## Co2SbAsS2 [P21], +1.6% biaxial strain in the (001) plane
GGA-PBE results
remark: doubtful
effective mass of electrons: 0.59 m_e

## w-BAs
PET-OMat-S (machine-learned potential) results
lowest optical phonon frequency at Γ (imaginary shown as negative): 129.4 cm^-1

## ZrNiGe [F4̄3m], at the lattice parameters of TiNiGe
MACE-MPA-0 (machine-learned potential) results
VRH shear modulus G: 91.71 GPa
isotropic Young's modulus in the Voigt–Reuss–Hill (VRH) scheme: 245.7 GPa
C11: 386.7 GPa
C12: 189.1 GPa
C44: 87.27 GPa

## Sn [Ia-3]
DFT-LDA results
density of electronic states g(E) within roughly 0.2 eV on either side of the Fermi level: 0.287 states/eV per atom

## Ba₃HfZr₂O₉ [Cmmm]
GGA-PBEsol results
crystallographic density Dx: 6.970 g/cm³
average nearest-neighbor distance: 2.260 Å
lattice constant a: 5.906 Å
cell parameter along the b axis: 17.72 Å
lattice parameter c: 4.176 Å
average first-shell bond length around the Ba site: 2.953 Å

## GeSe, 2D form, +6% in-plane biaxial strain
r²SCAN results
effective mass of electrons: 0.30 m_e

## Ga₂PSb [P4̄m2], ε_biax = +1.5% in the (001) plane
LAK results
E(ε) − E(0): 3.198 meV atom⁻¹
direction-averaged in-plane stress σip (positive for tension): 1.669 GPa

## Ir₂Cl₃Br₃ [Pm]
PBE+D3(BJ) results
hole effective mass (harmonic mean over directions): 2.608 m_e